GGA-PBEsol predicts that Mg diffusion in bulk Ru (remark: the same calculation in r2SCAN missed its lab check) has a migration barrier of the pair of substitutional Mg and a vacancy on Ru sites of 2.43 eV.